Computed values

formula, symmetry, case, theory, remark, result, experimental value
Zn2AuAl, P4/mmm, on the lattice of Ag2AuAl, MACE-MPA-0 (machine-learned potential), -, elastic constant C11 50.89 GPa; elastic constant C12 54.49 GPa; elastic constant C13 45.91 GPa; elastic constant C33 81.28 GPa; elastic constant C44 0.62 GPa, -
CuAl, "Pm-3m, #221", -, PET-OMat-S (machine-learned potential), doubtful: the cell is unstable against strain in DFT, elastic constant C11 115.4 GPa; elastic constant C12 123.4 GPa; elastic constant C44 55.91 GPa, -
In4NPBi2, "P3m1, #156", -, PET-MAD-S 1.6 (machine-learned potential), -, elastic constant C11 37.06 GPa; elastic constant C12 27.15 GPa; elastic constant C13 15.08 GPa; elastic constant C33 54.80 GPa; elastic constant C44 -3.83 GPa, -
MoRuCu, "I4mm, #107", -, MACE-MPA-0 (machine-learned potential), doubtful: the cell is unstable against strain in DFT, elastic constant C11 232.7 GPa; elastic constant C12 246.0 GPa; elastic constant C13 195.3 GPa; elastic constant C33 366.9 GPa; elastic constant C44 114.8 GPa, -
Ba2Mg4InSn3, P-4m2, -, PET-OMat-S (machine-learned potential), -, elastic constant C11 57.86 GPa; elastic constant C12 15.93 GPa; elastic constant C13 24.45 GPa; elastic constant C33 61.29 GPa; elastic constant C44 -92.63 GPa, -
HfAlS2, "R-3m, #166", cell parameters taken from HfInS2, MACE-MPA-0 (machine-learned potential), -, elastic constant C11 71.01 GPa; elastic constant C12 18.40 GPa; elastic constant C13 -19.73 GPa; elastic constant C33 -35.41 GPa, -
Zr5FeZn4, "P4/mmm, #123", -, SevenNet-l3i5 (machine-learned potential), doubtful: it relaxed to a cell whose proportions differ from the given one's by over 8%, elastic constant C11 146.8 GPa; elastic constant C12 107.7 GPa; elastic constant C13 110.8 GPa; elastic constant C33 133.6 GPa; elastic constant C44 -82.55 GPa, -
ZnHf4In5, "P4/mmm, #123", -, PBEsol, doubtful: the cell is unstable against strain in DFT, elastic constant C11 163.3 GPa; elastic constant C12 48.44 GPa; elastic constant C13 82.75 GPa; elastic constant C33 115.4 GPa; elastic constant C44 -20.81 GPa, -
In2CoSn, "P6_3/mmc, #194", -, SevenNet-l3i5 (machine-learned potential), -, elastic constant C11 73.61 GPa; elastic constant C12 126.7 GPa; elastic constant C13 72.24 GPa; elastic constant C33 92.23 GPa; elastic constant C44 5.71 GPa, -
TaCoNiPt, F-43m, -, PBEsol, doubtful: the cell is unstable against strain in DFT, elastic constant C11 199.9 GPa; elastic constant C12 300.4 GPa; elastic constant C44 137.1 GPa, -
Pt, Fm-3m, -, GFN1-xTB (tight binding), -, elastic constant C11 196.4 GPa; elastic constant C12 191.7 GPa; elastic constant C44 -23.23 GPa, "C11 = 346.7 GPa (fcc, 298 K), C12 = 250.7 GPa (single crystal, 300 K), C44 = 76 GPa (fcc)"
K2CdSiS4, I-42m, -, PBEsol, doubtful: the cell is unstable against strain in DFT, elastic constant C11 40.12 GPa; elastic constant C12 34.23 GPa; elastic constant C13 25.05 GPa; elastic constant C33 77.35 GPa; elastic constant C44 -19.49 GPa, -